DFT results

GeAl2O4 (Ama2) by r²SCAN -> static permittivity 7.5
Li2Zn2AsP (Cm), +1.2% uniaxial strain along [100] by GGA-PBEsol (remark: doubtful) -> static permittivity 22.0
Rb2MgGeO4 (I-4) by r²SCAN -> static permittivity 8.7
K3Cu3As2 (R-3m) by r²SCAN -> static permittivity 11.3
NaLi5TePo2 (Imm2) by r²SCAN -> static permittivity 9.0
KLiSnS2 (C2/m) by GGA-PBEsol -> static permittivity 10.6
BeCdO2 (Pmc21) by N12 -> static permittivity 10.3
GaAl3PAs3 (Cm), -0.5% biaxial strain in the (010) plane by GGA-PBEsol -> static permittivity 12.0
Ba2GaNbO6 (Fm-3m), -1.5% biaxial strain in the (111) plane by r2SCAN+D3(BJ)-ATM -> static permittivity 26.8
NaSr2RbCl6 (R3) by GGA-PBEsol -> static permittivity 6.2
Mg3ZnSi2O8 (R-3m), on the lattice of Mg3ZnGe2O8 by r²SCAN -> static permittivity 10.4
Sr2LaTaO6 (R-3) by GGA-PBEsol -> static permittivity 42.3; vs measured: Sr(La0.5Ta0.5)O3 (alloy, P21/c): static permittivity = 27.1 (ceramic, at 8.4 GHz)
KTl2Br3 (Immm) by GGA-PBEsol -> static permittivity 13.3
CaSnO3 (Cmcm), -2% uniaxial strain along [100] by GGA-PBEsol -> static permittivity 13.3; vs measured: unstrained CaSnO3 (Pnma): static permittivity = 14 (ceramic)
Lu4Si3GeO14 (Pm) by GGA-PBEsol -> static permittivity 10.3
3C-silicon carbide by GGA-PBEsol -> static permittivity 10.4; vs measured: static permittivity = 9.7 (3C, 298 K)
CsRb2Au3Sb2 (R-3m) by r²SCAN -> static permittivity 12.9
K2SrZn2S4 (C2/m) by GGA-PBEsol -> static permittivity 9.9
Sr6Te4SSe (C2/m) by r²SCAN -> static permittivity 11.8
CsRb2MgBr5 (Immm), -1.5% biaxial strain in the (100) plane by r2SCAN+D3(BJ) -> static permittivity 5.9
Ba2SeH2 (P-3m1), at 4 GPa by GGA-PBEsol -> static permittivity 9.7
CsNaMg2AsP (Imm2) by GGA-PBEsol (remark: doubtful) -> static permittivity 13.6
SrPtTeO6 (P312) by r2SCAN+D3(BJ) -> static permittivity 8.6
CsGeF3 (R3c) by r²SCAN -> static permittivity 6.0